DFT results

We ran r²SCAN+rVV10 on RuAl (110) surface, bare before adsorption, with 16.0 × 10¹⁴ Cl atoms/cm² adsorbed (surface unit cell of 1.00 nm²) (remark: a rebuilt layer, which a real surface needn't reach; r2SCAN+rVV10's magnetism here may be an artefact) and found that its mean Bader charge on the unmodified surface, lifted Al bonded to 4 added Cl is 1.72 e and its average Bader atomic charge after the modification, for lifted surface Al bonded to 4 of the added Cl is 2.46 e.
When NiAl (110) surface, bare before adsorption, with 1.1 × 10¹⁴ Cl atoms/cm² adsorbed (surface unit cell of 0.92 nm²) is calculated with r²SCAN+rVV10, the mean Bader charge before modification of surface Al bonded to 1 Cl of the added atoms is 1.51 e, the mean Bader charge of surface Al bonded to 1 added Cl, after modification is 1.81 e, the initial mean bond distance to back-bonded Ni neighbors, intact bonds, for surface Al that takes up 1 added Cl is 2.508 Å and the mean interatomic distance along intact Al–Ni back bonds in the modified surface, for surface Al binding 1 added Cl is 2.513 Å.
When Si(111):H with one H on every top-layer Si atom, plus 6.9 adsorbed H per nm² (surface unit cell of 1.15 nm²) is calculated with r²SCAN+rVV10 (remark: a rebuilt layer, which a real surface needn't reach), the mean Bader charge before modification of surface Si bonded to 1 H of the added atoms is 0.33 e, the mean Bader charge of surface Si bonded to 1 added H, after modification is 1.01 e, the mean Si–Si back-bond length before modification, for back bonds that stay intact, surface Si bonded to 1 of the added H is 2.349 Å and the ⟨d(Si–Si)⟩ of the intact back bonds after modification for surface Si bonded to 1 of the added H atoms is 2.336 Å.
When hydroxylated α-phase Al2O3(0001) with 15.3 bridging OH per nm², after adsorbing 5.8 HF per nm² (surface unit cell of 1.37 nm²) is calculated with r²SCAN+rVV10 (remark: a rebuilt layer, which a real surface needn't reach), the mean Bader charge on the unmodified surface, lifted O bonded to 1 added H is -1.47 e and the average Bader atomic charge after the modification, for lifted surface O bonded to 1 of the added H is -1.23 e.
When hydroxylated MgO(111), with 13.1 bridging OH per nm², after adsorbing 6.6 HF per nm² (0.92 nm² cell) is calculated with r²SCAN+rVV10 (remark: a rebuilt layer, which a real surface needn't reach), the mean Bader charge before modification of surface Mg bonded to 1 F of the added atoms is 1.75 e, the mean Bader charge of surface Mg bonded to 1 added F, after modification is 1.75 e, the initial mean bond distance to back-bonded O neighbors, intact bonds, for surface Mg that takes up 1 added F is 2.068 Å and the mean interatomic distance along intact Mg–O back bonds in the modified surface, for surface Mg binding 1 added F is 2.069 Å.
We ran r²SCAN+rVV10 on the La2O3 (0001) facet (hexagonal phase, hydroxylated with OH, rearranged) with Cl in place of OH at an areal density of 5.0 nm⁻² (surface unit cell of 1.20 nm²) (remark: a rebuilt layer, which a real surface needn't reach) and found that its mean Bader charge before modification of surface La bonded to 2 Cl of the added atoms is 2.15 e, its mean Bader charge of surface La bonded to 2 added Cl, after modification is 2.12 e, its initial mean bond distance to back-bonded O neighbors, intact bonds, for surface La that takes up 2 added Cl is 2.492 Å and its mean interatomic distance along intact La–O back bonds in the modified surface, for surface La binding 2 added Cl is 2.547 Å.
We ran r²SCAN+rVV10 on initially clean monoclinic HfO2(-111) with 5.3 × 10¹⁴ O atoms per cm² replaced, each by 2 F atoms (surface unit cell of 1.31 nm²) and found that its mean Bader charge before modification of surface Hf bonded to 2 F of the added atoms is 2.69 e, its mean Bader charge of surface Hf bonded to 2 added F, after modification is 2.76 e, its initial mean bond distance to back-bonded O neighbors, intact bonds, for surface Hf that takes up 2 added F is 2.119 Å and its mean interatomic distance along intact Hf–O back bonds in the modified surface, for surface Hf binding 2 added F is 2.128 Å.
We ran r²SCAN+rVV10 on the surface formed by adsorbing HBr on bare InP(110) at an areal density of 4.1 nm⁻² (surface unit cell of 1.47 nm²) and found that its mean Bader charge before modification of surface In bonded to 1 Br of the added atoms is 0.87 e, its mean Bader charge of surface In bonded to 1 added Br, after modification is 1.12 e, its initial mean bond distance to back-bonded P neighbors, intact bonds, for surface In that takes up 1 added Br is 2.512 Å and its mean interatomic distance along intact In–P back bonds in the modified surface, for surface In binding 1 added Br is 2.542 Å.
We ran r²SCAN+rVV10 on the (0001) surface of AlN, three quarters of its topmost aluminum atoms capped by NH2 and the remainder by NH3, after exchanging 1.0 NH2 per square nanometer for fluorine (surface unit cell of 1.00 nm²) (remark: the polar slab has an unscreened field) and found that its mean Bader charge before modification of surface Al bonded to 1 F of the added atoms is 2.50 e, its mean Bader charge of surface Al bonded to 1 added F, after modification is 2.53 e, its initial mean bond distance to back-bonded N neighbors, intact bonds, for surface Al that takes up 1 added F is 1.900 Å and its mean interatomic distance along intact Al–N back bonds in the modified surface, for surface Al binding 1 added F is 1.877 Å.
When F-adsorbed monolayer MoS2 at a coverage of 2.9 F nm⁻² (surface unit cell of 1.40 nm²) is calculated with r²SCAN+rVV10 (remark: a rebuilt layer, which a real surface needn't reach; its electronic state is in doubt), the mean Bader charge on the unmodified surface, lifted Mo bonded to 3 added F is 1.33 e, the average Bader atomic charge after the modification, for lifted surface Mo bonded to 3 of the added F is 2.35 e, the initial mean length of the Mo–S back bonds that survive modification, for surface Mo that ends up lifted and bonded to 3 added F is 2.403 Å and the mean d(Mo–S) of intact back bonds after modification (lifted surface Mo bearing 3 added F) is 2.236 Å.
When initially bare rutile SnO2(110), after replacing 0.8 O per nm² by 2 Cl each (1.29 nm² cell) is calculated with r²SCAN+rVV10 (remark: sensitive to the slab's thickness), the mean Bader charge before modification of surface Sn bonded to 1 Cl of the added atoms is 2.55 e, the mean Bader charge of surface Sn bonded to 1 added Cl, after modification is 2.52 e, the initial mean bond distance to back-bonded O neighbors, intact bonds, for surface Sn that takes up 1 added Cl is 2.081 Å and the mean interatomic distance along intact Sn–O back bonds in the modified surface, for surface Sn binding 1 added Cl is 2.070 Å.
When a rearranged form of bare C54-TiSi2(001), after adsorbing 11.5 Cl per nm² (1.57 nm² cell) is calculated with r²SCAN+rVV10 (remark: a rebuilt layer, which a real surface needn't reach), the mean Bader charge before modification of surface Si bonded to 1 Cl of the added atoms is -0.55 e, the mean Bader charge of surface Si bonded to 1 added Cl, after modification is 0.25 e, the mean length of the intact back bonds to Si, Ti before the modification (surface Si bonded to 1 Cl of the added atoms) is 2.560 Å and the mean length of the intact back bonds to Si, Ti after the modification (surface Si bonded to 1 Cl of the added atoms) is 2.652 Å.